{"formula": "rearranged form of amorphous SiO2 with F", "case": "one impact of a neutral 25 eV Xe atom, incident along the normal, aimed at a point 0.1 Å from the highest Si atom, on a line that passes 0.89 Å from F 0.8 Å above the top and 0.10 Å from Si 0.4 Å below the top, slab at 0 K, depths below the host's highest atom, negative above it", "xc": "r²SCAN molecular dynamics", "remark": "the total energy wasn't well conserved; one trajectory, not a mean; a learned potential made the glass", "potential energy gain after 101.4 fs [eV]": 13.13, "potential energy gain after 184 fs [eV]": 16.01, "potential energy gain after 267.2 fs [eV]": 14.43, "potential energy gain after 392.2 fs [eV]": 11.66, "potential energy gain after 472.9 fs [eV]": 10.29, "potential energy gain after 513.7 fs [eV]": 9.71}
{"formula": "hydroxylated m-HfO2(-111) (2.3 terminal + 2.3 bridging OH nm⁻²) after 3.1 nm⁻² OH → Cl exchanges", "case": "one impact of a neutral 25 eV Ar atom, along the surface normal, aiming point 0.1 Å from the uppermost Hf atom, trajectory missing O at the top by 1.87 Å and Hf 1.0 Å below the top by 0.10 Å, 0 K slab, depth d > 0 below the host's highest atom, d < 0 above it", "xc": "r²SCAN molecular dynamics", "remark": "the total energy wasn't well conserved; one trajectory, not a mean", "potential energy gain after 36.8 fs [eV]": 12.01, "potential energy gain after 47 fs [eV]": 3.03, "potential energy gain after 56 fs [eV]": 3.94, "potential energy gain after 65 fs [eV]": 5.07, "potential energy gain after 74 fs [eV]": 5.86, "potential energy gain after 114.5 fs [eV]": 9.38}